{"compound": "germanium(II) selenide", "system": "two-dimensional crystal, +1.6% biaxial strain in its plane", "method": "DFT-PBEsol", "electron effective mass m* [m₀]": 0.23}
{"compound": "CoAgCuAl", "space_group": "I-4m2", "system": "+2% biaxial strain in the (001) plane", "method": "r²SCAN+rVV10", "net spin moment [μ_B/atom]": 0.00}
{"compound": "Ga4Al2PAs5", "space_group": "Cm", "method": "PW91", "calculated lowest direct bandgap [eV]": 0.728}
{"compound": "Ti6CN5", "space_group": "C2/m", "system": "+2% biaxial strain in the (100) plane, other dimensions held", "method": "DFT-PBEsol", "calculated bandgap [eV]": 0.00}
{"compound": "Cd2InAl3O8", "space_group": "Cm", "system": "+4.5% biaxial strain in the (001) plane", "method": "DFT-PBE", "calculated lowest direct bandgap [eV]": 0.952}
{"compound": "InAlP2", "space_group": "R3m", "system": "on the lattice of GaAlP2", "method": "DFT-PBE", "lowest ω_opt(Γ) (< 0 if imaginary) [cm^-1]": 56.76}
{"compound": "VNbCP", "space_group": "P-6m2", "system": "-0.8% biaxial strain in the (10-10) plane", "method": "DFT-PBE", "mean atomic volume [Å³/atom]": 12.3}
{"compound": "ordered ZrBr2.5Cl1.5", "space_group": "P1", "system": "-1.2% biaxial strain in the (010) plane", "method": "PBE+D3(BJ)", "largest Cl–ligand distance in the first coordination shell [Å]": 2.677, "perpendicular strain ε_⊥ along the (010) normal [%]": 0.491}